First-principles data

Compound, Case, Theory, Remark, Result
"a-Al2O3 surface, no adsorbates", "ligand transfer O* + COCl2 → O-COCl* + Cl*, which hands Cl to a top Al atom (originally bonded to 3 O), 1.11 nm² surface cell", r2SCAN+rVV10, one patch of a glass that a learned potential made; the ligand ends on another atom, "zero-point energy correction to the reaction energy, from separated reactants to product 0.08 eV"
GaF3(01-12) with one added GaF3 unit, "ligand transfer F* + SiCl4 → Cl* + SiFCl3, which hands Cl to the added Ga atom (originally bonded to 6 F), 2.01 nm² cell", r2SCAN+rVV10, the product has a lower form, "ΔE_ZPE for the reaction, from isolated reactants to isolated products 0.00 eV"
clean AlAs(001)-c(4×4)β, "reaction H2(g) → H* + H* (dissociative adsorption) at the two atoms of one dimer (bare As and bare As), the dimer is the middle one of its block, 1.28 nm² cell", r2SCAN+rVV10, other bonds change too, zero-point energy correction to the reaction energy from the separated reactants to the product 0.13 eV
bare ruthenium (10-10) facet, "etch step XeF2(g) → F (on 1 Ru) + XeF (on 2 Ru) (XeF2 breaking its Xe-F bond), 0.92 nm² surface cell", r2SCAN+rVV10, its electronic state is in doubt; r2SCAN+rVV10's magnetism here may be an artefact, "zero-point energy correction to the reaction energy, from separated reactants to product -0.01 eV"
"Si0.5Ge0.5(100)-(2×1), with one H on each dimer atom", "etch step (*Ge)(*Si)Si(OH)2 + H2O(g) + H2O(g) → (*Ge)Si(OH)3 + *SiH + H2O(g) (H2O breaking the Si-Si back bond, with a second H2O as the proton's relay; once the site has reacted with 1 H2O), at the Si that starts bonded to O at 1.64, O at 1.65, Si at 2.36 and Ge at 2.41 Å, whose 2.36 Å bond breaks, 1.22 nm² cell", r2SCAN+rVV10, one random arrangement of the alloy; other bonds change too, ZPE(separated products) − ZPE(separated reactants) 0.01 eV
"a-SiOₓ (x = 1.75, Si40O70 model)", "reaction Si-O + HBr → Si-Br + H-O of one molecule with one Si-O bond, one bond chosen as representative, 1.62 Å long, coordination 4 O at the attacked Si and 2 Si at the leaving O, angle at that O 127°", r2SCAN+rVV10, the glass is a bond-switching model; the attacked bond doesn't fully break, zero-point energy correction to the reaction energy (relative to the free gas and the empty glass) 0.13 eV
"amorphous SiO2 surface with OSiMe3 and OH coverages of 2.1 and 2.1 nm⁻², respectively", "etch step (*O)3Si(OSi(CH3)3) + HF(g) → (*O)3SiF + Si(CH3)3(OH)(g) (HF replacing OSi(CH3)3), Si center with Si-O distances of 1.59, 1.61, 1.65 and 1.65 Å before reaction, 1.59 Å bond cleaved, 1.45 nm² simulation cell", r2SCAN+rVV10, one patch of a glass that a learned potential made; one site of one small amorphous model; the product has a lower form, ZPE(separated products) − ZPE(separated reactants) 0.02 eV
Ge(111) surface with each topmost Ge atom bonded to one Br atom, "etch step (*Ge)3GeBr + Br2(g) → (*Ge)2GeBr2 + *GeBr (Br2 breaking the Ge-Ge back bond), 1.25 nm² surface cell", r2SCAN+rVV10, other bonds change too, ZPE correction to the reaction energy (separated reactants → product) -0.03 eV
β-Si3N4(0001) with a mixed termination of 6.0 NH2 nm⁻² and 6.0 NH nm⁻², "etch step (*N)2(*NH)Hf(NH2) + HCl(g) → (*N)2(*NH)HfCl + NH3(g) (HCl replacing NH2; Hf in place of the reacting Si atom; the site also has a dative bond to *NH), 1.50 nm² surface cell", r2SCAN+rVV10, -, ZPE(separated products) − ZPE(separated reactants) 0.11 eV
otherwise H-covered 4H-SiC(0001) with bilayer steps, "reaction CH3* + H* → CH4(g) (recombinative desorption) at an atom of a step's edge and a top atom bonded to it (C-CH3 and Si-H), 2.62 nm² cell", r2SCAN+rVV10, -, zero-point energy correction to the reaction energy to the separated products -0.08 eV
clean AlN(0001)-(2×2) surface with Al adatoms, "reaction AlCl3(g) → AlCl2* + Cl* (dissociative adsorption; AlCl2 goes to the Al adatom and Cl to the Al rest atom) at an adatom and the nearest rest atom (bare Al and bare Al), 1.00 nm² surface cell", r2SCAN+rVV10, one fragment hasn't reached its own site; other bonds change too, zero-point energy correction to the reaction energy from the separated reactants to the product 0.04 eV
pristine RuO2(110) surface, "reaction InMe3 → InMe2* + Me* (dissociative adsorption), 1.18 nm² surface cell", r2SCAN+rVV10, r2SCAN+rVV10's magnetism here may be an artefact, zero-point energy correction to the reaction energy from the separated reactants to the product 0.03 eV